Task: estimate the PBEsol+D3(BJ) result for trigonal In3P2As [P3m1] ((0001) biaxial strain, ε∥ = -1.5%, ε⊥ = 0).
Answer: calculated Eg^dir 0.197 eV

Q: What does PBE+U give for orthorhombic SnGeSi2O8 [Pmmm]?
A: The calculated Eg^dir is 2.189 eV.

Q: What does HSE06@PBE give for a sheet of In5SbSe9?
A: The calculated Eg^dir is 1.563 eV.

Task: estimate the HSE06@PBE result for a two-dimensional crystal of ZrHfP2Br2.
Answer: calculated Eg^dir 2.967 eV